At the HSE06 level, trigonal copper zinc oxide (CuZn5O6) [P3m1] shows a theoretical band gap of 0.0 eV.

At the r2SCAN+rVV10 level, tetragonal intermetallic AlTaNi2 [P4/mmm] shows a theoretical band gap of 0.0 eV. Measurements on AlTaNi2 (Heusler, Fm-3m) find a band gap of 0 eV (a metal, no gap).

According to HSE06, rhombohedral iron germanide (Fe3Ge2) [R-3m] (FM configuration) has a theoretical band gap of 0.0 eV.

At the vdW-DF-cx level, trigonal HgSSi [P3m1] shows a theoretical band gap of 0.5 eV.

According to HSE06, tetragonal intermetallic Ca2MgAg4In3 [P-4m2] has a theoretical band gap of 0.0 eV.

According to HSE06, IrCuN4 [Cmmm] has a theoretical band gap of 0.0 eV.

According to v2-sregTM, MoCoPt2 [P4/mmm] has a theoretical band gap of 0.0 eV.

According to HSE06, Cd2Ta3O8 [C2/m] has a theoretical band gap of 0.0 eV.

At the LC-ωPBE level, monoclinic mercury lead tin sulfide (HgPb2SnS4) [C2/m] (remark: doubtful: the step to a band edge, which was taken from another method's bands, may not hold here) shows a theoretical band gap of 4.2 eV.

At the r²SCAN level, Pb2SnS3 [Amm2] shows a theoretical band gap of 0.9 eV.

According to HSE06, triclinic intermetallic NiAg2Cu2Ir2 [P1] (P1 chemical order, 68% hetero-pairs) has a theoretical band gap of 0.0 eV.

At the DD-RSH-CAM level, scheelite-type YVO4 [I41/a] (-4.5% uniaxial strain along [001], other dimensions held) shows a theoretical band gap of 5.7 eV. As measured, unstrained YVO4 (I41/amd) has an optical gap of 4.0 eV (approximate absorption edge).